Relaxed structures from a DFT study of the gas-phase abstraction SiH(N(CH3)2)3 + Br → SiH(N(CH2)(CH3))(N(CH3)2)2 + HBr

They can include metastable forms and fragments. Learned potentials proposed many of the starting structures.

A free molecule (6 C, 18 H, 3 N and 1 Si atoms, doublet), relaxed in ωB97X-D3(BJ):
28
pbc="F F F"
C -1.378 1.833 0.737
H -2.12 1.036 0.659
H -1.679 2.81 1.127
N -0.055 1.452 0.904
C 0.921 2.511 1.093
H 1.037 3.13 0.185
H 1.902 2.078 1.339
H 0.62 3.172 1.924
Si 0.503 -0.145 0.497
H 1.586 -0.485 1.458
N 1.147 -0.124 -1.087
C 1.967 -1.223 -1.555
H 1.409 -1.909 -2.224
H 2.846 -0.852 -2.114
H 2.336 -1.814 -0.702
C 0.665 0.754 -2.133
H 0.065 0.21 -2.889
H 1.507 1.237 -2.665
H 0.029 1.543 -1.706
N -0.749 -1.296 0.673
C -1.606 -1.708 -0.418
H -1.768 -2.802 -0.402
H -1.143 -1.448 -1.381
H -2.603 -1.224 -0.379
C -1.259 -1.617 1.991
H -2.211 -1.095 2.212
H -0.531 -1.321 2.763
H -1.437 -2.703 2.094
